compound; space group; system; expt.; method; remark; result
CuPt-ordered Ga0.5Al0.5As; -; (11-20) surface, 6.0 Å thin film; -; GLLB-SC; -; theoretical minimum direct band gap 1.081 eV
trigonal Al4TeSe2S; P3m1, no. 156; neutral S-site vacancy (V_{S}), 32-atom supercell; -; PBE+D3(BJ); -; "theoretical max. energy gap near EF 0.205 eV; theoretical HOMO-LUMO gap 0.205 eV"
Ga3Al2NP4; R3m; -; -; SevenNet-0 (machine-learned potential); -; "elastic tensor component C44 31.12 GPa; Poisson's ratio νH in the Hill approximation 0.335; empirical Vickers hardness estimate 4.729 GPa"
orthorhombic dicobalt phosphide; -; (010) surface, 6.9 Å thin film; -; GGA-PBEsol; -; WF 4.96 eV
Sb2Te3; R-3m; sheet, 1 layer; -; LDA (VWN); -; theoretical minimum direct band gap 0.933 eV
Hf2SeS3; -; sheet; -; optB88-vdW; -; theoretical band gap 0.94 eV
titania-II; -; (100) surface, 4.5 Å thin film; TiO2 (rutile, P42/mnm): mean surface energy = 2.2 J/m² (calorimetry); Buckingham (force field); -; E_surf 2.42 J/m^2
FeSi-type manganese monosilicide; -; (001) surface, 9.0 Å thin film; -; GGA-PBE; -; E_surf 2.05 J/m^2
HfNBr; Pmmn; -; -; HSE06@PBE; -; theoretical band gap 3.33 eV
HfTiO4; I-4m2; (100) surface, 5.8 Å film; -; HSE03; doubtful: the cells may differ in a second way, such as a distortion that only some of them made, so their differences needn't come from the stated change; conduction band minimum below the vacuum level 3.70 eV
hexagonal TaMoN2; P63/mmc, no. 194; -; -; PET-OMat-S (machine-learned potential); -; "elastic tensor component C44 258.6 GPa; Poisson's ratio νH in the Hill approximation 0.224; polycrystalline longitudinal sound velocity 7.495 km/s; polycrystalline transverse sound velocity 4.468 km/s; Debye temperature from elastic constants 672.6 K"
monoclinic ordered Hf0.5Zr0.5Se2; C2/m, no. 12; nanosheet, 1 layer thick; -; PBE0@PBE; -; conduction band minimum below the vacuum level 4.43 eV
AgCuBr2; R3m; -; -; GGA-PBEsol; doubtful: it includes the strain energy of another functional's geometry; E_form -0.32 eV per atom
CuAu-ordered Ga2SbAs; P-4m2; neutral Ga-on-Sb antisite, 32-atom cell; -; GGA-PBE; -; "average outward breathing displacement of the defect's nearest neighbours -0.143 Å; max. displacement of host atoms 0.171 Å"
rhombohedral InBP2; R3m, no. 160; -; -; PET-MAD-S 1.6 (machine-learned potential); -; cell volume per atom 18.2 Å^3/atom
tetragonal Ti2Pt2SiGe; P-4m2, no. 115; -; -; AM05; -; "theoretical max. energy gap near EF 0.897 eV; theoretical HOMO-LUMO gap 0.897 eV"